crystal; space group; system; functional; remark; result
gas-phase reaction GeH(NMe2)3 → Ge(NMe2)3 + H; -; -; a collision-limit estimate on ωB97M(2)//PBE0-D3(BJ); not checked against measurements; "log10 of an upper bound on the high-pressure rate constant in s⁻¹ at 200 °C -20.6; log10 of an upper bound on the high-pressure rate constant in s⁻¹ at 300 °C -14.1; log10 of an upper bound on the high-pressure rate constant in s⁻¹ at 400 °C -9.4"
α-cristobalite SiO2(101) with 4.9 single silanols per nm²; -; "reaction O-Hf(C5H5)(NMe2)2* + O3 → O-Hf(NMe2)2(C5H5O3)* (oxidant's insertion; following O-H* + HfCp(NMe2)3 → O-Hf(C5H5)(NMe2)2* + HNMe2; the grafted Hf is bonded to one O of the surface), 1.63 nm² cell"; r2SCAN+rVV10; "an electron probably moves on adsorption; its electronic state is in doubt; the surface has already gained unpaired spins"; "ΔZPE‡ (transition state minus adsorbed state) 0.01 eV; ZPE shift of the initial-state adsorption energy (before reaction) 0.02 eV"
gaseous ZrCl4(OMe2); -; name: tetrachloro(dimethyl ether)zirconium; binary-encounter-Bethe (BEB) theory on Hartree-Fock orbitals with an ωB97M-V threshold; "not checked against measurements; Hartree-Fock's electronic state may differ from DFT's"; "Maxwellian-averaged ionization rate coefficient at an electron temperature of 2 eV 3.1e-16 m³/s; Maxwellian-averaged ionization rate coefficient at an electron temperature of 3 eV 3.3e-15 m³/s; Maxwellian-averaged ionization rate coefficient at an electron temperature of 5 eV 2.5e-14 m³/s; Maxwellian-averaged ionization rate coefficient at an electron temperature of 10 eV 1.4e-13 m³/s"
Mg solute atom at the [0001]-tilt Σ7 (213̄0) symmetric GB in hexagonal close-packed Ru; -; energetically preferred site, 0.61 nm² of boundary area per solute atom; r2SCAN; -; "nearest Ru neighbour distance from the Mg solute 2.71 Å; Mg solute charge from Bader analysis 1.61 e; Voronoi polyhedral volume of the Mg solute atom 17.4 Å^3"
H⁻ formation from gaseous CHF₂CHF by electron-induced ion-pair dissociation, leaving CHF₂CF⁺; -; parent molecule: 1,2,2-trifluoroethyl radical; PBE0-D3(BJ)//ωB97X-D3(BJ); not checked against measurements; thermochemical threshold at 0 K 13.46 eV
H-covered 4H-SiC(0001); -; reaction NH2(g) + H* → NH3(g) (abstraction by a radical) at a surface Si atom, 0.98 nm² cell; HSE06-D3(BJ)//r2SCAN+rVV10 with a ωB97M-V cluster correction; r2SCAN+rVV10 missed its lab check on barriers; "forward barrier from the adsorbed state 0.14 eV; E_TS relative to the separated reactants 0.03 eV; E_a,rev (from adsorbed products) 0.91 eV; effective barrier with desorption included (largest climb from any state to a later one along the reaction path) 0.14 eV"
gas-phase dissociative ionization e⁻ + AsCl2(NEt2) → AsCl2⁺ + NEt2 + 2 e⁻; -; -; B2GP-PLYP-D3(BJ)//ωB97X-D3(BJ); not checked against measurements; thermochemical threshold at 0 K 11.20 eV
the reaction AlH2(N(CH3)3)* → AlH(N(CH3)3)* + H* on W(110); -; -; rev-vdW-DF2; -; "r(Al···H) of the scissile bond in the transition structure 1.97 Å; magnitude of the imaginary vibrational wavenumber at the saddle point, slab kept rigid 209 cm⁻¹; Bader charge on the adsorbate in the transition state (net) 0.25 e; ZPVE correction to the forward barrier height -0.07 eV"
isolated system of one neutral neon atom and one neutral ruthenium atom; -; lowest-energy state found, with respect to the isolated atoms; scalar-relativistic LDA; not checked against measurements; "interaction energy ΔE_int at 0.5 Å 872.4 eV; interaction energy ΔE_int at 0.6 Å 472.8 eV; interaction energy ΔE_int at 0.7 Å 270.1 eV; interaction energy ΔE_int at 0.8 Å 164.0 eV; interaction energy ΔE_int at 0.9 Å 103.6 eV; interaction energy ΔE_int at 1 Å 66.21 eV"
gas-phase reaction La(tBu)3 → LaH(tBu)2 + Me2C=CH2; -; -; transition-state theory on r2SCAN-D4//PBE0-D3(BJ); "not checked against measurements; the saddle lies below the separated products"; "log10[k∞(200 °C)/s⁻¹] 7.3; log10[k∞(300 °C)/s⁻¹] 8.3; log10[k∞(400 °C)/s⁻¹] 9.1"
SiO₂/4H-SiC stack with (0001) and (000-1) interfaces (model 4); -; "Si atom (bonded to 1 O at 1.65 Å and 3 C at 1.87 to 1.91 Å; 0.7 Å into the 4H-SiC from the interface at the Si face (0001) of 4H-SiC) in a stack"; PBEsol ΔSCF on HSE06 geometries; "atoms' shifts narrowly missed their lab check; one small model of the interface; the frozen core made Si's shifts 12% too large in test molecules"; "E_B − ⟨E_B⟩ for Si 2p (average taken inside the 4H-SiC) 0.57 eV; initial-state Si 2p CLS relative to the 4H-SiC interior mean 0.27 eV; final-state screening component of the Si 2p XPS shift from the mean line in the bulk-like region of the 4H-SiC 0.30 eV"
Al–CH₃CH(CH₂)CH₃ bond scission in Al(CH₃CH(CH₂)CH₃)2Cl* yielding Al(CH₃CH(CH₂)CH₃)Cl* and CH₃CH(CH₂)CH₃* on the Al/Sc-terminated Al₃Sc(111) slab; -; -; RPBE//rev-vdW-DF2; -; "forward activation barrier from the adsorbed reactant 0.69 eV; TS energy vs. gas-phase reactant 0.40 eV"
adsorbate-free Si₀.₇₅Ge₀.₂₅(001)-(2×1) with its in-plane lattice constrained to that of Si (−1.0%); -; reaction AsH3(g) → AsH2* + H* (dissociative adsorption) at the two atoms of one dimer (bare Ge and bare Ge), slab model with a 2.36 nm² lateral cell; r2SCAN+rVV10; "this method missed its lab check on barriers; one random arrangement of the alloy; the adsorbed state is at another site"; E_a (relative to the adsorbed state) 0.85 eV
diamond cubic Si; Fd-3m; Au on Si's site next to Sb on Si's site, net spin 1 μB at charge +1 and 2 μB at charge 0; HSE06; "the spin is unsure; such energies were too low in their lab check"; "vertical PL energy, conduction band electron captured by the defect at q = +1 0.72 eV; vertical optical ionization energy, electron to the conduction band, initial charge state 0 0.96 eV; vertical emission energy for recombination of a valence band hole with the defect in charge state 0 0.18 eV; E_abs for hole photoemission to the valence band from q = +1 (vertical) 0.41 eV"
Rh2P; Fm-3m; r2SCAN structure; LAK + Boltzmann transport with a constant mean free path; the same calculation in r2SCAN missed its lab check; ordinary R_H at 295 K (low-field limit, negative if electron-like) 2.46 ×10⁻¹⁰ m³/C
aluminum; Fm3̄m; substitutional Sn solute on the Al site at a coherent (111) twin boundary; r2SCAN (VASP); this method missed its lab check; Δγ per 1% of sites (dilute random solution estimate) -2.4 mJ/m²